Simulation summary

At the transition-state theory on optB88-vdW//r²SCAN+rVV10 (no better than guessing on published processes) level, the initial uptake of MoCl5 after the inhibitor aniline (100 Pa; a layer with a one-molecule gap in each cell wherever it stays) on uncovered W(110) vs. NH2/NH-terminated amorphous Si3N4 (4.3 and 4.3 per nm² respectively) (gas-phase precursor at a pressure of 10 Pa) (remark: r2SCAN+rVV10 missed its lab check on sticking probabilities; first steps on ideal surfaces, not a film's selectivity; one patch of a glass that a learned potential made; the slab has a lower form; this approach missed its lab check on selectivity; uptake on Si3N4 may be too high; uptake on W(110) may be too high) shows a log10(R_W(110)/R_Si3N4) for uptake at 250 °C of 0.0, a log10(R_W(110)/R_Si3N4) for uptake at 400 °C of 0.0 and a log10(R_W(110)/R_Si3N4) for uptake at 550 °C of 0.4.